Simulation summary

| compound | system | method | remark | base-10 logarithm of the TiN(100)-to-Si₃N₄ uptake rate ratio at 150 °C | base-10 logarithm of the TiN(100)-to-Si₃N₄ uptake rate ratio at 250 °C | base-10 logarithm of the TiN(100)-to-Si₃N₄ uptake rate ratio at 350 °C |
|---|---|---|---|---|---|---|
| clean TiN(100) vs. amorphous Si₃N₄ (4.3 NH₂/nm², 4.3 NH/nm²) | initial uptake of tricarbonyl(1,3-cyclohexadiene)ruthenium after the inhibitor butanal (100 Pa; a layer with a one-molecule gap in each cell wherever it stays), precursor pressure at the surface 10 Pa | transition-state theory on rev-vdW-DF2//r2SCAN+rVV10 (no better than guessing on published processes) | this method missed its lab check on sticking probabilities; first steps on ideal surfaces, not a film's selectivity; one patch of a glass that a learned potential made; the slab has a lower form; this approach missed its lab check on selectivity; uptake on TiN(100) is rough | -11.5 | -9.5 | -8.2 |